First-principles data

alpha-SnO (P4/nmm) / DFT-PBEsol (remark: doubtful: the gap is so narrow that the bands may be crossed or inverted) / calculated energy band gap 0.09 eV [measured: band gap 0.7 eV (indirect, approximate)]
MgCdTe$_{2}$ (P3m1), (11-20) slab, t$_{film}$ = 6.9 Å / HSE06@PBE / calculated energy band gap 2.92 eV
In$_{3}$Al$_{9}$S$_{14}$ (Pm) / hybrid DFT (HSE06) / calculated energy band gap 0.00 eV
Ga2ScAlO6 (R3) / MS2 / calculated energy band gap 4.26 eV
CuPt-ordered AlGaAs$_{2}$ / PBE+D3(BJ) / calculated energy band gap 0.64 eV
SnO$_{2}$ (stannic oxide) (P4$_{2}$/nmc) / DFT-PBE / calculated energy band gap 0.79 eV [measured: SnO2 (phase not stated): band gap 3.5 eV (before swift heavy ion irradiation)]
InAl$_{5}$N$_{6}$ (C2/m) / PBE0@PBE / calculated energy band gap 5.39 eV
GeGaSbTe4 (R3m) / DFT (LDA) / calculated energy band gap 0.00 eV